DFT results

MgZn6Te7 in R3m, neutral Zn vacancy (site 6 of 6), 42-atom cell, from the pure elements
functional: vdW-DF-cx
remark: doubtful: it includes the strain energy of another functional's geometry
formation energy E_f: 1.90 eV